Calculated properties

| compound | space group | functional | result |
|---|---|---|---|
| tetragonal La2Pd3Ga4Ge | P-4m2 | r²SCAN | spectral width of the indefinite-permittivity range 0.00 eV; mean interband ε″ (800–2500 nm) 40 |
| orthorhombic YHf2F11 | Ibam | r2SCAN shifted to the HSE06 gap | refractive index along the a axis at 589 nm 1.51; index of refraction for b-polarized light (589 nm) 1.51; index of refraction along c at a wavelength of 589 nm 1.49 |